Computed values

marcasite NaO₂ was studied in DFT-r2SCAN, where its bulk modulus equals 36 GPa.

neodymium cobalt silicide (NdCoSi) [P4/nmm, no. 129] (NSP calculation) was studied in r²SCAN+rVV10, where its energy of formation equals -0.65 eV per atom.

Within DFT-r2SCAN, perovskite-type RbNbO₃ [Amm2, no. 38] is found to have an energy of formation of -2.70 eV per atom.

Within DFT-r2SCAN, zirconium tin telluride (ZrSnTe) [P4/nmm, no. 129] is found to have a bulk modulus of 88 GPa.